DFT results

| crystal | symmetry | system | method | remark | result |
|---|---|---|---|---|---|
| Mg4Ir7As6 | Im-3m | r2SCAN structure | PBEsol + Boltzmann transport with a constant relaxation time | the same calculation in r2SCAN missed its lab check on Hall coefficients for a constant mean free path | weak-field ordinary Hall coefficient at 295 K 1.33 ×10⁻¹⁰ m³/C |
| Zr2Ni7 | C2/m | r2SCAN structure, axes a < c < b | r2SCAN + SOC + Boltzmann transport with a constant mean free path | the same calculation in r2SCAN missed its lab check | orientationally averaged weak-field ordinary Hall coefficient at 295 K 1.18 ×10⁻¹⁰ m³/C |
| SrAuSi3 | I4mm | r2SCAN structure | HSE06 + Boltzmann transport with a constant mean free path | the same calculation in r2SCAN missed its lab check; so anisotropic that a polycrystal's value can lie far from the mean | ordinary low-field Hall coefficient RH for B ∥ a at 295 K (negative for electrons) 9.17 ×10⁻¹⁰ m³/C; low-field ordinary RH (295 K, H ∥ c) 7.41 ×10⁻¹⁰ m³/C; orientationally averaged weak-field ordinary Hall coefficient at 295 K 8.58 ×10⁻¹⁰ m³/C |
| CaZnPb | P63/mmc | r2SCAN structure | r2SCAN + SOC + Boltzmann transport with a constant mean free path | the same calculation in r2SCAN missed its lab check; the mean Hall coefficient's sign depends on the scattering that is assumed; so anisotropic that a polycrystal's value can lie far from the mean | ordinary low-field Hall coefficient RH for B ∥ a at 295 K (negative for electrons) -32.6 ×10⁻¹⁰ m³/C; low-field ordinary RH (295 K, H ∥ c) -32.5 ×10⁻¹⁰ m³/C; orientationally averaged weak-field ordinary Hall coefficient at 295 K -32.6 ×10⁻¹⁰ m³/C |
| Pd5Cu5B2 | F-43m | r2SCAN structure | r2SCAN + SOC + Boltzmann transport with a constant relaxation time | the same calculation in r2SCAN missed its lab check on Hall coefficients for a constant mean free path; may not be converged | weak-field ordinary Hall coefficient at 295 K -3.67 ×10⁻¹⁰ m³/C |
| rock-salt silver monofluoride | Fm-3m | r2SCAN structure | r2SCAN + Boltzmann transport with a constant relaxation time | this method missed its lab check on Hall coefficients for a constant mean free path; its Fermi surface is small, so slight doping could change this greatly; it has a gap, or nearly one, in some functional, so may be no metal; the lattice has imaginary phonons at 295 K in one or more functionals | weak-field ordinary Hall coefficient at 295 K -728 ×10⁻¹⁰ m³/C |
| half-Heusler MgNiSb | F-43m | - | PBEsol + Boltzmann transport with electron-phonon scattering | the same calculation in r2SCAN missed its lab check on Hall coefficients for a constant mean free path | weak-field ordinary Hall coefficient at 295 K 1.81 ×10⁻¹⁰ m³/C; phonon-limited μH(295 K) 23 cm²/Vs |
| YPdSn | Pnma | r2SCAN structure, axes b < a < c | r2SCAN + SOC + Boltzmann transport with a constant mean free path | the same calculation in r2SCAN missed its lab check; a component's sign depends on the scattering that is assumed | ordinary low-field Hall coefficient RH for B ∥ a at 295 K (negative for electrons) 5.75 ×10⁻¹⁰ m³/C; ordinary RH (B ∥ b, B → 0, 295 K) -0.148 ×10⁻¹⁰ m³/C; low-field ordinary RH (295 K, H ∥ c) 2.49 ×10⁻¹⁰ m³/C; orientationally averaged weak-field ordinary Hall coefficient at 295 K 2.70 ×10⁻¹⁰ m³/C |